Calculated properties

When Ti₃HfC₃N (R3m) (-1.5% biaxial strain in the (0001) plane) is calculated with GFN1-xTB (tight binding), the cell volume per atom is 9.9 Å3/atom.
We ran PBE on Cu₂TaTi (Fm3̄m) and found that its lowest optical phonon frequency at Γ (imaginary shown as negative) is 124.4 cm-1.